Calculated properties

We ran ωB97M-V/SMD//B3LYP-D4 on aqueous Si(OH)3-SbH2 (before any attack on the bond shown by the dash) and found that its Si-Sb Wiberg bond order (bond to the leaving group) is 0.91, its intrinsic atomic orbital charge on the central Si is 1.55 e, its intrinsic atomic orbital charge on the leaving Sb is 0.13 e, its HOMO energy is -8.813 eV and its LUMO energy (may be a diffuse state) is 0.687 eV.
We ran ωB97M-V/SMD//B3LYP-D4 on the intermediate in the aqueous oxidation of the Si-Sb bond of SiF3-SbH2 (a cluster model of antimony-doped silicon) by H2O2 (3 further explicit waters, etchant at 1 mol/L, multistep oxidation; at this point: adduct) and found that its Si-Sb Wiberg bond order (bond to the leaving group) is 0.87, its intrinsic atomic orbital charge on the central Si is 1.64 e, its intrinsic atomic orbital charge on the leaving Sb is 0.10 e and its Si-O Wiberg bond order (new bond) is 0.52.